Q: What does transition-state theory on r2SCAN+rVV10 give for the reaction Hf(NMe2)4 → HfC8H24N4(H)* (in which the surface's O-H bond parts, with what it took from the surface in brackets; Hf(NMe2)4 = tetrakis(dimethylamido)hafnium) at a full inhibitor layer of (dimethylamino)dimethyl(3,3,3-trifluoropropyl)silane (bound by SiMe2(C2H4CF3)(NMe2) + H* → SiC5H10F3* + C2H7N; 1.7 per nm²) on amorphous HfO₂ with 6.7 OH per 100 Å² of surface (A = 1.19 nm², P = 10 Pa) (remark: not checked against measurements; one patch of a glass that a learned potential made; with estimated vibrations)?
A: The log10 A (s⁻¹), reaction from the adsorbed state, 250 °C is 9.9 and the log10 of the rate constant from the adsorbed state in s⁻¹ at 250 °C is 4.1.

Task: estimate the transition-state theory on r2SCAN+rVV10 result for Mo(CO)6 adsorbed on a full inhibitor layer of octylphosphonic acid (bound by OctPO3H2 → PC8H18O3* + ½ H2; 5.0 per nm²), less one molecule per cell, on bare TiN(100) slab (lateral cell area: 1.78 nm²) (remark: not checked against measurements; with estimated vibrations).
Answer: kB T² d ln k_des/dT for molecular desorption at 250 °C 0.48 eV, base-10 logarithm of the Arrhenius A factor for non-dissociative desorption in s⁻¹ at 250 °C 16.4, log10 k_des (k_des in s⁻¹) for desorption of the intact molecule at 150 °C 10.7, log10 k_des (k_des in s⁻¹) for desorption of the intact molecule at 250 °C 11.8 and log10 k_des (k_des in s⁻¹) for desorption of the intact molecule at 350 °C 12.5

Q: What does transition-state theory on rev-vdW-DF2//r2SCAN+rVV10 give for the reaction Cu(dmap)2 → C10H23CuN2O2* + H* (by C-H scission; Cu(dmap)2 = bis(1-dimethylamino-2-propoxo)copper) on clean Ru(0001) surface (A = 1.57 nm², P = 10 Pa) (remark: this method missed its lab check on sticking probabilities; assumes that the H is carried off; other bonds change too; the adsorbed molecule has a nearly broken bond)?
A: The log10 of the net turnover frequency in s⁻¹ at 150 °C, neglecting competing reactions is 4.2, the log10 of the net turnover frequency in s⁻¹ at 250 °C, neglecting competing reactions is 4.1, the log10 of the net turnover frequency in s⁻¹ at 350 °C, neglecting competing reactions is 4.1 and the log10 of the net turnover frequency in s⁻¹ at 450 °C, neglecting competing reactions is 4.1.

Task: estimate the r2SCAN+rVV10 result for the reaction Ru(cymene)(C6H7)* + H2 → RuH(C6H7)(cymene·H)* on Cu2O(100) with 5.6 bridging OH per nm² (a model of copper's native oxide), carrying the product of Ru(cymene)(chd) → C16H21Ru* + H* (by C-H scission, and then H2O leaves to the gas, taking the surface's OH with it) (1.43 nm² cell) (remark: not checked against measurements; a lower path may exist; the precursor's own reaction is doubtful).
Answer: activation energy Ea referenced to the adsorbed state 1.53 eV and apparent barrier (transition state vs. separated reactants) 1.44 eV

Task: estimate the transition-state theory on r2SCAN+rVV10 result for the reaction O-H* + Ru(EtCp)2 → O-Ru(EtCp)* + EtCpH (Ru(EtCp)2 = bis(ethylcyclopentadienyl)ruthenium) at a full inhibitor layer of tris(dimethylamino)(methyl)silane (bound by SiMe(NMe2)3 + H* → SiC5H15N2* + C2H7N; 1.4 per nm²), less one molecule per cell, on amorphous SiO2 with 4.1 OH per nm² (1.45 nm² cell, gas at 10 Pa) (remark: not checked against measurements; one patch of a glass that a learned potential made; the slab has a lower form; with estimated vibrations).
Answer: log10 of the net turnover frequency in s⁻¹ at 250 °C, neglecting competing reactions -11.2 and log10 of the net turnover frequency in s⁻¹ at 350 °C, neglecting competing reactions -9.1

Task: estimate the transition-state theory on optB88-vdW//r2SCAN+rVV10 result for the reaction Ta(NtBu)(NMe2)3 → C10H26N4Ta* + H* (by C-H scission; Ta(NtBu)(NMe2)3 = (tert-butylimido)tris(dimethylamido)tantalum) at a full inhibitor layer of (dimethylamino)trimethylsilane (bound by SiMe3(NMe2) → SiC5H14N* + ½ H2; 2.0 per nm²) on bare Mo(110) (1.54 nm² cell, gas at 10 Pa) (remark: not checked against measurements; a product has no bond to the surface, and might desorb; assumes that the H is carried off; with estimated vibrations).
Answer: log10 of the net turnover frequency in s⁻¹ at 150 °C, neglecting competing reactions -11.8, log10 of the net turnover frequency in s⁻¹ at 250 °C, neglecting competing reactions -10.8 and log10 of the net turnover frequency in s⁻¹ at 350 °C, neglecting competing reactions -10.0

Q: What does transition-state theory on r2SCAN+rVV10 give for the reaction [C6H5O]* + HfCl4 → Cl* + [C6H5O]HfCl3* at a full inhibitor layer of phenol (bound by phenol → C6H5O* + ½ H2; 2.7 per nm²) on clean W(110) surface (A = 1.48 nm², P = 10 Pa) (remark: not checked against measurements; from a constrained structure, not a true saddle; the product can fall back, so it assumes a further step that takes 1 s; the top may be a constrained point on the way into the layer; with estimated vibrations)?
A: The log10 of the net turnover frequency in s⁻¹ at 150 °C, neglecting competing reactions is 3.2, the log10 of the net turnover frequency in s⁻¹ at 250 °C, neglecting competing reactions is -0.1 and the log10 of the net turnover frequency in s⁻¹ at 350 °C, neglecting competing reactions is -2.3.

Q: What does transition-state theory on HSE06-D3(BJ)//r2SCAN+rVV10 give for the reaction O-H* + HfCl4 → O-HfCl3* + HCl at a full inhibitor layer of bis(dimethylamino)dimethylsilane (bound by SiMe2(NMe2)2 + H* → SiC4H12N* + C2H7N; 2.0 per nm²) on Mo native oxide, modeled as a-MoO₃ with 4.1 OH/nm² (A = 1.46 nm², P = 10 Pa) (remark: not checked against measurements; from a constrained structure, not a true saddle; one patch of a glass that a learned potential made; the products lie above the transition state; the top may be a constrained point on the way into the layer; with estimated vibrations)?
A: The Arrhenius activation energy of the surface reaction starting from the adsorbed state at 250 °C is 0.26 eV, the log10 of the rate constant from the adsorbed state in s⁻¹ at 250 °C is 10.6 and the log10 of the reactive sticking coefficient at 250 °C is 0.0.

Q: What does r2SCAN+rVV10 give for (1-ethyl-1,4-cyclohexadiene)(ethylbenzene)ruthenium adsorbed on clean Cu(111) surface (lateral cell area: 1.48 nm²)?
A: The non-dissociative adsorption energy (negative if bound) is -1.29 eV.

Q: What does r2SCAN+rVV10 give for H2 adsorbed on a full inhibitor layer of acetic acid (bound by AcOH → C2H3O2* + ½ H2; 7.2 per nm²) on bare Pt(111) (1.67 nm² cell) (remark: this method missed its lab check on layers' densities and losses; a bond of the adsorbed molecule is much longer than in the gas)?
A: The non-dissociative adsorption energy (negative if bound) is -0.11 eV.

Q: What does HSE06-D3(BJ)//r2SCAN+rVV10 give for the reaction N-H* + HfCp(NMe2)3 → N-Hf(NMe2)3* + CpH (HfCp(NMe2)3 = (cyclopentadienyl)tris(dimethylamido)hafnium) on amorphous Si3N4 with 4.3 NH2 and 4.3 NH per nm² (1.16 nm² cell) (remark: r2SCAN+rVV10 missed its lab check on barriers; a lower, reacted state exists; crowded by its periodic images; its edge-sharing tetrahedra may be unusually reactive; one patch of a glass that a learned potential made; the slab has a lower form)?
A: The activation energy Ea referenced to the adsorbed state is 1.27 eV.

Q: What does rev-vdW-DF2//r2SCAN+rVV10 give for H2 adsorbed on amorphous WO3 with 4.1 OH per nm² (a model of tungsten's native oxide), carrying the product of Mo(C6H6)2 → Mo(C6H6)* + C6H6 (1.46 nm² cell) (remark: not checked against measurements; one patch of a glass that a learned potential made; the precursor's own reaction is doubtful)?
A: The non-dissociative adsorption energy (negative if bound) is -0.10 eV.

Q: What does transition-state theory on r2SCAN+rVV10 give for the reaction Si-H* + Hf(NEtMe)4 → Si-NEtMe* + HfH(NEtMe)3 (Hf(NEtMe)4 = tetrakis(ethylmethylamido)hafnium) on SiC (4H polytype, (0001) surface, one H bound to each top Si) (A = 1.56 nm², P = 10 Pa) (remark: this method missed its lab check on sticking probabilities; a lower path may exist; on the hexagonally stacked one of this polytype's two terraces; with estimated vibrations)?
A: The log10 of the net turnover frequency in s⁻¹ at 150 °C, neglecting competing reactions is -30.1, the log10 of the net turnover frequency in s⁻¹ at 250 °C, neglecting competing reactions is -25.3, the log10 of the net turnover frequency in s⁻¹ at 350 °C, neglecting competing reactions is -22.0 and the log10 of the net turnover frequency in s⁻¹ at 450 °C, neglecting competing reactions is -19.6.

Q: What does transition-state theory on optB88-vdW//r2SCAN+rVV10 give for the reaction O-H* + Ru(tmm)(CO)3 → O-Ru(CO)3(tmm·H)* (Ru(tmm)(CO)3 = tricarbonyl(trimethylenemethane)ruthenium) at a full inhibitor layer of butylphosphonic acid (bound by BuPO3H2 + OH* → PC4H10O3* + H2O; 3.8 per nm²), less one molecule per cell, on disordered RuO2 layer on Ru(0001), with 3.8 OH per nm² (a model of ruthenium's native oxide) (1.57 nm² cell, gas at 10 Pa) (remark: not checked against measurements; a surface atom is drawn up, over an unknown barrier; from a constrained structure, not a true saddle; its electronic state is in doubt; one patch of a glass that a learned potential made; the final products' energy is unknown; the reference layer relaxed to a lower form; with estimated vibrations)?
A: The log10 of the net turnover frequency in s⁻¹ at 150 °C, neglecting competing reactions is -32.9, the log10 of the net turnover frequency in s⁻¹ at 250 °C, neglecting competing reactions is -26.8 and the log10 of the net turnover frequency in s⁻¹ at 350 °C, neglecting competing reactions is -22.7.